DFT results

compound  symmetry  theory  result
KVWO6  Cc  at 0 K, r2SCAN  max. clamped EO coefficient rij 45.42 pm/V; maximum ratio of clamped n³r to the dielectric constant in the field direction 6.58 pm/V; clamped (n³r)_max 465.9 pm/V
Al8Hf3N12  P31m  at 0 K, r2SCAN  max. clamped EO coefficient rij 4.94 pm/V; maximum ratio of clamped n³r to the dielectric constant in the field direction 2.63 pm/V; clamped (n³r)_max 61.6 pm/V
HgCdI4  P-1  at 0 K, the Pockels tensor  max. clamped EO coefficient rij 0.00 pm/V; maximum ratio of clamped n³r to the dielectric constant in the field direction 0.00 pm/V; clamped (n³r)_max 0.0 pm/V
RbKTa2O6  Fm-3m  at 0 K, PBEsol  max. clamped EO coefficient rij 119.55 pm/V; maximum clamped electro-optic figure of merit n³r 1536.5 pm/V; maximum ratio of clamped n³r to the dielectric constant in the field direction 6.99 pm/V
KNaSb2Se2S2  P1  at 0 K, r2SCAN+rVV10  max. clamped EO coefficient rij 37.06 pm/V; maximum clamped electro-optic figure of merit n³r 1004.1 pm/V; clamped (n³r/ε)_max with ε along the field 61.77 pm/V
TeS4O14  P2_1/c  at 0 K, the Pockels tensor  max. clamped EO coefficient rij 0.00 pm/V; clamped (n³r/ε)_max with ε along the field 0.00 pm/V; maximum clamped electro-optic figure of merit n³r 0.00 pm/V
wurtzite-derived Zn3MoN4  -  at 0 K, r2SCAN  max. clamped EO coefficient rij 1.96 pm/V; maximum ratio of clamped n³r to the dielectric constant in the field direction 2.75 pm/V; clamped (n³r)_max 38.1 pm/V
SrSbSe2F  Pca2_1  at 0 K, r2SCAN+rVV10  max. clamped EO coefficient rij 35.90 pm/V; maximum clamped electro-optic figure of merit n³r 1250.3 pm/V; clamped (n³r/ε)_max with ε along the field 66.24 pm/V